First-principles data

harmonic transition-state theory on r2SCAN+rVV10//rev-vdW-DF2 gives the reaction MoO2(acac)2* → MoO2(CH3C(O)CC(CH3)O)(acac)* + H* on Mo(110) precovered with 14.3 Al per nm² (1.75 nm² cell, acac: acetylacetonate) (remark: the same calculation in rev-vdW-DF2 missed its lab check on clean surfaces' barriers; the barrier may be too high, as the path starts above the reactants' lowest state; may be too fast, as any rise to the separated fragments isn't counted) a base-10 logarithm of the forward reaction rate constant in s⁻¹ at 200 °C of 2.0, a base-10 logarithm of the forward reaction rate constant in s⁻¹ at 300 °C of 4.1, a base-10 logarithm of the forward reaction rate constant in s⁻¹ at 400 °C of 5.5 and a reactive sticking coefficient at 300 °C (log10) of 0.0.

harmonic transition-state theory on rev-vdW-DF2 predicts that the step RuF₅* + Al* → RuF₄* + AlF* on Ru(0001) with a preadsorbed Al coverage of 13.8 nm⁻² (cell cross-section 1.02 nm^2) (remark: this method missed its lab check on clean surfaces' barriers; an adsorbed state may be short-lived; it may split as it lands; the surface itself rearranges; the barrier may be too high, as the path starts above the reactants' lowest state; may be too fast, as any rise to the separated fragments isn't counted; further bonds break past the saddle) has a log10 of the forward reaction rate per site in s⁻¹ at unit coverages and 200 °C of -0.5, a log10 of the forward reaction rate per site in s⁻¹ at unit coverages and 300 °C of 1.9 and a log10 of the forward reaction rate per site in s⁻¹ at unit coverages and 400 °C of 3.6.

harmonic transition-state theory on r2SCAN+rVV10//rev-vdW-DF2 predicts that HCOOH(a) → HCO(a) + OH(a) on Rh(211) precovered with 2.8 × 10¹⁴ CH₂CHCH₂/cm² (cell cross-section 1.07 nm^2) (remark: the same calculation in rev-vdW-DF2 missed its lab check on clean surfaces' barriers; the layer rearranges into a higher form than its reference, and a lower one may exist; the slab's lower magnetic state isn't used) has a base-10 logarithm of the forward reaction rate constant in s⁻¹ at 200 °C of 6.8, a base-10 logarithm of the forward reaction rate constant in s⁻¹ at 300 °C of 7.7 and a base-10 logarithm of the forward reaction rate constant in s⁻¹ at 400 °C of 8.4.

harmonic transition-state theory on rev-vdW-DF2 predicts that the reaction Ir(cod)(Cp)* + O* → Ir(cyclo[CCHCHCHCH])(cod)* + OH* on Ir(111) precovered with 7.4 O per nm² (1.61 nm² cell, cod: 1,5-cyclooctadiene) (remark: this method missed its lab check on clean surfaces' barriers; a lower path, on which other bonds change too, may exist; may be too fast, as any rise to the separated fragments isn't counted) has a log10 of the forward reaction rate per site in s⁻¹ at unit coverages and 200 °C of 6.3, a log10 of the forward reaction rate per site in s⁻¹ at unit coverages and 300 °C of 7.5 and a log10 of the forward reaction rate per site in s⁻¹ at unit coverages and 400 °C of 8.3.